According to r²SCAN+rVV10, orthorhombic TlUSeS₂ (space group #59) has a magnetisation of 0.089 T.
According to r²SCAN+U, monoclinic RbCeSn₂Cl₈ (space group #12) has a magnetisation of 0.028 T.
At the DFT (r2SCAN) level, double perovskite Ba₂CaOsO₆ shows a magnetisation of 0.16 T and a spin polarisation at Fermi level of 100 %.
At the r²SCAN+U level, nickelpicromerite (K₂Ni(SO₄)₂·6H₂O) shows a magnetisation of 0.073 T.
According to DFT (r2SCAN), trigonal Ti₃Au₄Al₂ (space group #164) has a magnetisation of 0.15 T and a spin polarisation at Fermi level of -16 %.
At the r²SCAN+U level, orthorhombic RbZnPuF₆ (space group #74) shows a magnetisation of 0.40 T.
At the r²SCAN+rVV10 level, hexagonal Y₈PdS₃ (space group #186) shows a magnetisation of 0.00 T and a spin polarisation at Fermi level of -6 %.
According to r²SCAN+U+rVV10, monoclinic MnNbCl₆ (space group #15) has a magnetisation of 0.23 T.